Simulation summary

We ran r²SCAN on monoclinic CaBe5P4 (P2/m, monoclinic) and found that its bulk elastic modulus is 88 GPa.
When monoclinic SbO(AsO4) (C2/c, monoclinic) is calculated with r2SCAN+rVV10, the enthalpy of formation is -1.4 eV per atom.
We ran r²SCAN on Sc3NbFe6Al2 (P3m1) and found that its maximum magnetic moment on an individual atom is 2.40 μ_B, its μ_0M is 0.01 T and its absolute DOS spin polarization at E_F is 12 %.
When the (001) surface of tetragonal Hf10MnSb5 (I422, tetragonal) is calculated with r²SCAN, the surface energy σ is 1.6 J/m2.
We ran r²SCAN on monoclinic Mg2Nb3W5 (P21/m, monoclinic) and found that its theoretical density is 11.95 g/cm³, its energy relative to the most stable decomposition products is 51 meV/atom, its cohesive energy of the solid is 6.25 eV per atom and its total DOS at the Fermi energy is 0.46 per eV per atom.
When orthorhombic LaMoO3 (Pnma, orthorhombic) is calculated with HSE06, the magnetization M is 0.0 μ_B/atom.
When Pb2Cu9O8 (P-1) is calculated with r2SCAN+U+rVV10, the volume is 14 Å³/atom.
We ran r2SCAN+rVV10 on the (110) surface of orthorhombic TlSn2Sb (Pmmn, orthorhombic) and found that its surface energy σ is 0.6 J/m2.
We ran r²SCAN on rhombohedral CaPd6TiSe2S6 (R-3, rhombohedral) and found that its enthalpy of formation is -0.8 eV per atom.
When orthorhombic LaIn3O6 (Pmc21, orthorhombic) is calculated with r²SCAN, the volume is 13 Å³/atom.
When rhombohedral BaIn2Sn2Sb2 (R-3m, rhombohedral) is calculated with r2SCAN+rVV10, the theoretical density is 5.71 g/cm³, the energy relative to the most stable decomposition products is -1 meV/atom, the cohesive energy of the solid is 3.31 eV per atom and the total DOS at the Fermi energy is 0.00 per eV per atom.
When the (111) surface of orthorhombic W2AlB2 (Cmmm, orthorhombic) is calculated with PBEsol, the surface energy σ is 2.7 J/m2.
We ran r²SCAN on Cu2TiO5 (P21/m) and found that its enthalpy of formation is -1.4 eV per atom.
When monoclinic Fe3NbO6 (Cc, monoclinic) is calculated with r²SCAN, the enthalpy of formation is -1.9 eV per atom.
When TaNb3N4 (P-6m2) is calculated with r²SCAN, the enthalpy of formation is -1.3 eV per atom.
We ran r2SCAN+rVV10 on tetragonal Ag(BF4)F (P4/n, tetragonal) and found that its bulk elastic modulus is 44 GPa.
We ran r²SCAN on tetragonal PbSc2O2 (I4/mmm, tetragonal) and found that its shear modulus μ is 30 GPa and its Young's modulus E is 80 GPa.
When monoclinic Ir3O5 (Pm, monoclinic) is calculated with r²SCAN, the theoretical density is 12.45 g/cm³, the energy relative to the most stable decomposition products is 55 meV/atom, the cohesive energy of the solid is 5.28 eV per atom and the total DOS at the Fermi energy is 0.53 per eV per atom.
When orthorhombic Cr3CAs (Cmcm, orthorhombic) is calculated with PBEsol, the volume is 11 Å³/atom.
We ran r2SCAN, from the elastic constants on BaSr7Ti4Tc4O24 (P4/mmm) and found that its polycrystalline longitudinal sound velocity is 7.55 km/s, its shear-wave speed in the polycrystal is 4.27 km/s and its Debye characteristic temperature from elastic data is 613 K.
We ran r2SCAN+U on monoclinic LiYMn3O8 (Cm, monoclinic) and found that its shear modulus μ is 59 GPa and its Young's modulus E is 152 GPa.
We ran r²SCAN on monoclinic SrSn2Se5 (C2/c, monoclinic) (no spin) and found that its theoretical density is 5.24 g/cm³ and its cohesive energy of the solid is 3.49 eV per atom.
We ran r²SCAN on the (21-31) surface of rhombohedral CuVO3 (R3c, rhombohedral) (remark: may be polar) and found that its surface energy σ is 0.7 J/m2.
When orthorhombic Co2Ni (Immm, orthorhombic) is calculated with r²SCAN, the volume is 11 Å³/atom.
When cubic Fe6Pd2N (Fm-3m, cubic) is calculated with r²SCAN, the volume is 12 Å³/atom.
When tetragonal Nb2OS2 (I4/mmm, tetragonal) is calculated with r2SCAN+rVV10, the magnetization M is 0.0 μ_B/atom.
We ran r²SCAN on tetragonal MnInAl2 (P4/nmm, tetragonal) and found that its theoretical density is 5.31 g/cm³, its energy relative to the most stable decomposition products is 22 meV/atom, its cohesive energy of the solid is 3.38 eV per atom and its total DOS at the Fermi energy is 0.38 per eV per atom.
We ran r²SCAN on tetragonal V4CrGa3 (P4/mmm, tetragonal) and found that its maximum magnetic moment on an individual atom is 2.09 μ_B, its μ_0M is 0.00 T and its absolute DOS spin polarization at E_F is 0.00 %.
We ran r²SCAN on orthorhombic CuSbSe2 (Cmc21, orthorhombic) and found that its volume is 25 Å³/atom.
We ran r2SCAN+rVV10 on GeSe3S (Pbcm) and found that its theoretical VBM–CBM gap is 1.5 eV.
We ran r2SCAN+rVV10 on monoclinic Be2(NO3)3F (C2, monoclinic) and found that its volume is 16 Å³/atom.
When triclinic Mg2TiNbO5N (P1, triclinic) is calculated with r²SCAN, the shear modulus μ is 87 GPa and the Young's modulus E is 222 GPa.